Simulation summary

Within DFT (r2SCAN), WMoNiP₃ (C2/m, No. 12) is found to have a formation enthalpy of -0.51 eV per atom.
Within r²SCAN+rVV10, CsAg₂InBr₆ (R3, No. 146) is found to have a formation enthalpy of -0.95 eV per atom.